Simulation summary

Ba₂GaSi₅In₂ [Amm2, #38]
functional: DFT (r2SCAN)
density of states within about 0.4 eV of the Fermi level: 0.295 states/eV per atom